Simulation summary

- HfZrO$_{4}$ in Pc, no. 7, interstitial nitrogen, polar orthorhombic phase, Hf and Zr in alternate (001) planes, charge +2, spin 1/2, about C1 symmetry, nucleus: O with 1 N at 1.31 Å, 2 Hf at 2.17 to 2.29 Å and 1 Zr at 2.74 Å, 1.31 Å from the atom with the most spin: r2SCAN on HSE06 geometries (remark: in a test radical the isotropic part was over 25% off the all-electron value) isotropic part of the ¹⁷O hyperfine tensor -26.9 MHz, ¹⁷O axial hyperfine parameter b with A∥ = a + 2b -34.4 MHz
- gaseous SnF4(NH3)⁻, doublet, anion of: amminetetrafluorotin: ωB97X-D3(BJ) smallest tin–fluorine internuclear separation (central atom to ligand) 1.977 Å, maximum centre-to-ligand Sn–F distance 2.034 Å, r(Sn-N) 2.491 Å, smallest F–Sn–F valence angle 91 degrees, θ$_{max}$(F–Sn–F) 157 degrees, smallest fluorine–tin–nitrogen angle 75 degrees
- TaN(100) (cubic, clean, distorted), Al atom (bonded to 3 C, and to N of the surface) of intact adsorbed AlMe3, surface coverage 0.65 nm⁻²: RPBE ΔSCF on r2SCAN+rVV10 geometries (remark: not checked against measurements; the thin slab distorts; the surface is metastable, as it has a lower form; the slab is probably too thin, so it may be 0.4 eV off) core-level Al 2p3/2 binding-energy shift (relative to Al bonded to 3 C in gaseous AlMe3, after adding the adsorbate-free surface's work function) -2.26 eV
- substitutional F on the O site in the TiN(001)/m-ZrO$_{2}$(010)/TiN(001) MIM stack, O-rich by 5.5 per nm², site in the monoclinic-phase ZrO$_{2}$ film with 3 Zr bonds, 7.3 Å from the electrode's outermost plane at interface 1, 9.2×10¹³ cm⁻²: r2SCAN meta-GGA (remark: one site in one model) formal charge state of the defect at the electrode's E$_{F}$ 1 e, defect-to-electrode electron transfer (Bader charge analysis) 0.37, atoms-in-molecules (AIM) net charge on the fluorine atom -0.81 e, minimum bond length at the F atom (F–Zr bond) 2.17 Å
- 4H-SiC, diffusion of silicon-site tellurium via silicon vacancies, path: the lowest for long-range travel within one plane, charge +1: HSE06 hybrid DFT (remark: a rival form or path lies close; the supercell may bias an open shell's anisotropy; not checked against measurements) dE_m/dε for in-plane biaxial strain, (001) plane (ε > 0 in tension) -344 meV/%, minimum strain derivative of the migration barrier over orientations, uniaxial stress along [100] (tensile strain positive) -214 meV/%, largest (most positive) strain coefficient of the migration energy among orientations, under uniaxial tension along [100] -7 meV/%
- AlEt3 adsorbed on amorphous Al2O3 with 7.2 OH per nm², undissociated, 0.90 molecules/nm²: r2SCAN+rVV10 (remark: one small patch, and a learned potential made the glass; the surface is metastable, as it has a lower form) shortest bond from adsorbate Al to surface O 1.89 Å, largest-magnitude change in Al-C bond length on adsorption (signed) 0.059 Å
- Mo in place of one Ta atom 4.6 Å below the Ta(110) surface: BEEF-vdW on rescaled rev-vdW-DF2 geometries (remark: the same calculation in rev-vdW-DF2 missed its lab check on pure metals) Mo-for-Ta substitution energy vs. solid molybdenum and tantalum -0.38 eV
- AlMe3 adsorbed on Si(100)-(2×1), with one OH and one H on each dimer, and every OH on the same side of the row, coverage 0.85 per nm², reacted: split into AlC2H7O (with OH from the surface, on O) and CH3 (on Si), 1 Al-C bond opened: RPBE-D3//r2SCAN+rVV10 (remark: not checked against measurements; counts from the monomer, though the vapour can be largely dimers; other products may be lower) adsorption energy of the reacted state relative to the gas-phase molecule (negative if exothermic) -1.57 eV
- Gd,Ti-codoped polar orthorhombic (Pca2_1) Hf$_{0.5}$Zr$_{0.5}$O$_{2}$ with Gd on 6.25% and Ti on 3.12% of the cation sites and compensating vacancies on 1.56% of the O sites, 0 GPa, one Zr$_{15}$Hf$_{14}$Gd$_{2}$TiO$_{63}$ quasirandom supercell, spatially uniform +P to −P switching, tetragonal pathway: DFT (PBEsol) (remark: the same calculation in r2SCAN+rVV10 missed its lab check; real films switch at far lower fields) intrinsic coercive field from the maximum slope of the switching path, forward 9.0 MV/cm, intrinsic coercive field for backward switching, from the steepest slope of the energy path 9.7 MV/cm
- bare NiAl(110) surface, Se atom (bonded to 2 H, and to Ni of the surface) of intact adsorbed H2Se, surface coverage 1.08 nm⁻²: r2SCAN ΔSCF on r2SCAN+rVV10 geometries (remark: its lab check passed, but had no case like this; its calibration, in a metal, may not carry over; at best metastable, as a reacted form is lower) E$_{B}$(Se 3d5/2) (E$_{F}$ = 0, calibrated to one experimental line) 56.25 eV
- reaction Ru(acac)3* + H* → Ru(acac)2* + Hacac* on Al-terminated RuAl(100), Hacac: acetylacetone (enol), acac: acetylacetonate: harmonic transition-state theory on RPBE//rev-vdW-DF2 (remark: the path may rise further; only an estimate, as no saddle converged) log10 of the forward rate constant in site⁻¹ s⁻¹ at 200 °C and unit coverages 9.8, log10 of the forward rate constant in site⁻¹ s⁻¹ at 300 °C and unit coverages 10.2, log10 of the forward rate constant in site⁻¹ s⁻¹ at 400 °C and unit coverages 10.5, log10 of the site-normalized backward rate constant in s⁻¹ at unit coverages, 300 °C -21.3
- Hf(NMe2)4 adsorbed on bare β-Ga2O3(010), undissociated, 0.73 molecules/nm²: r2SCAN+rVV10 (remark: partly dissociated, with a bond stretched by over 18%; the surface is metastable, as it has a lower form; a bond of the surface opens) substrate deformation energy E$_{def}$,sub 2.67 eV, adsorbate strain energy (distortion/interaction analysis) 4.47 eV, interaction energy of the deformed adsorbate and surface -12.75 eV, change in nonlocal dispersion energy on adsorption -1.10 eV
- reaction cyclo[CH(Si)CHCHCHCH]* → (Cp)* + Si* on Si-terminated NbSi2(10-12): rev-vdW-DF2 (remark: not checked against measurements) reaction energy for separately adsorbed reactants and products 0.25 eV
- Ga-doped Si$_{3}$Ge (P-4m2, 6.25% of Ge sites substituted, 7.5×10²⁰ cm⁻³), ordered alloy, periodically repeated neutral dopants, lattice constants fixed at the undoped r2SCAN values, no SOC: r2SCAN meta-GGA (remark: the same calculation in HSE06 missed its lab check) m$_{opt}$ (pristine host, rigid-band model, equal hole density) 0.344 mₑ, rigid-band unscreened plasma energy of the pristine host at equal hole density 1.74 eV
- gas-phase reaction Al(MeCp)(CH3)2 → AlH(CH3)2 + cyclo[C(CH2)CHCHCHCH]: CCSD(T)//PBE0-D3(BJ) (remark: the same calculation in ωB97M-V missed its lab check) ΔH$_{rxn}$ at 298 K 182.8 kJ/mol
- hydroxylated α-cristobalite SiO$_{2}$(101) (single silanols, 4.9 OH/nm²), N atom (in C3H9NSi; bonded to 2 C and Si; accepting an H bond from O) of the adsorbed product of the step O-SiMe2(NMe2)* + H → O-SiMe(NMe2)* + CH4 (earlier: SiMe2(NMe2)2 binds at O-H and loses NMe2 as HNMe2), surface coverage 0.61 nm⁻²: r2SCAN+rVV10 (remark: the product may have lower forms) bond length d(N-C) 1.47 Å, bond length d(N-Si) 1.76 Å, H···A hydrogen-bond length (accepted from O) 1.65 Å, Δz above the uppermost heavy atom of the adsorbate-free surface 1.7 Å